Simulation summary

formula, symmetry, system, method, remark, highest-frequency Γ mode without LO–TO splitting [cm⁻¹], experiment
YAP (AlYO3), -, at 3 GPa, DFT (PBEsol), without LO-TO splitting, 732, -
Zn3Pt2Sc, P6/mmm, +0.5% biaxial strain in the (0001) plane, DFT (r2SCAN), without LO-TO splitting, 285, -
L12 Ir3Ta, -, at 4 GPa, HISS, without LO-TO splitting, 204, -
BeCdSe2, Cm, -2.25% biaxial strain in the (010) plane, DFT (r2SCAN), without LO-TO splitting, 523, -
Zn2SSe, P-4m2, at 1.5 GPa, MACE-MPA-0 (machine-learned potential), without LO-TO splitting, 307, -
Ba2H2O2ClBr, P3m1, -, SevenNet-0 (machine-learned potential), without LO-TO splitting, 3656, -
ordered SrSe0.75Te0.25, I4/mmm, -, PET-MAD-S 1.6 (machine-learned potential), without LO-TO splitting, 164, -
Ga2SeTe2, Cc, -0.5% biaxial strain in the (010) plane, DFT (PBEsol), without LO-TO splitting, 267, -
YNaO2, P6_3/mmc, -1% uniaxial strain along [11-20], DFT (r2SCAN), without LO-TO splitting, 538, -
ordered Hf0.25Zr0.5Ti0.25N, Cmmm, -, MACE-MPA-0 (machine-learned potential), without LO-TO splitting, 531, -
Bi2YLa, R-3m, -1% biaxial strain in the (10-10) plane, MACE-MPA-0 (machine-learned potential), without LO-TO splitting, 156, -
IrCdKH6, F-43m, -, DFT (r2SCAN), without LO-TO splitting, 2079, -
rock salt MgTe, -, at 1 GPa, DFT (r2SCAN), without LO-TO splitting, 156, "MgTe (phase not stated) at ambient pressure: zone-centre TO phonon 235 cm⁻¹ (300 K, Raman spectroscopy)"
Zr2GeSiO8, C2/m, -, DFT (PBEsol), without LO-TO splitting, 807, -
ZrYBa2O6, C2/m, -, hybrid DFT (HSE06), without LO-TO splitting, 731, -
InFe5, P-3m1, -, DFT (r2SCAN), without LO-TO splitting, 303, -